DFT results

* D019 Fe3Ga [P63/mmc]: PBEsol+DMFT largest persistent d-electron local moment in the paramagnet 1.651 μ_B, max. d-shell μ_inst 2.282 μ_B
* K3H2F [Immm]: r²SCAN me* 0.69 mₑ
* (10-10)-oriented BaPd2Ga surface [P63/mmc], 11.4-Å-thick slab: HSE06 WF 3.05 eV
* CoCu3 [C2/m], (010) surface, 7.4 Å film: HISS magnetic moment 0.49 μB per atom
* face-centered cubic zirconium, neutral zirconium interstitial (Zr_i), supercell size: 27 atoms, reference: pure elements: MEAM (force field) formation enthalpy 7.16 eV
* pyrite-type GeN2 [Pa-3], oxygen at the germanium position (OGe), 1 in every 16 substituted: HISS computed widest DOS gap near the Fermi level EF 2.739 eV, computed E_LUMO − E_HOMO 1.063 eV
* (001)-oriented Ti8In surface [I4/mmm], 7.8-Å-thick slab: vdW-DF-C09 (remark: doubtful: it includes the strain energy of another functional's geometry) surface energy 2.15 J/m²
* Ti5Ni7 [P-3m1], palladium at the nickel position (PdNi) (12-fold site), 1 in every 21 substituted: r²SCAN lattice parameter a 4.816 Å, unit-cell edge length c 7.739 Å, mean distance between the dopant and its 12 nearest neighbours 2.664 Å, ΔV/V (per-atom volumes) 1.305 %
* CaPdBi, (110)-oriented slab, ~7 Å thick, outermost Ca replaced by La: HSE06 density of electronic states g(E) within roughly 0.2 eV on either side of the Fermi level 0.511 states/eV per atom
* (110)-oriented Sc4Pd5Ag surface [P4/mmm], 7.0-Å-thick slab: PBEsol surface energy 1.33 J/m²
* Ta2Fe3Ga [P63/mmc]: HSEsol density of electronic states g(E) within roughly 0.4 eV on either side of the Fermi level 0.639 states/eV per atom, degree of spin polarisation around EF 35.15 %, largest on-site spin moment 2.685 μ_B
* Cu2SnTe3 [Imm2], (100) surface, 6.5 Å film: r²SCAN WF 4.88 eV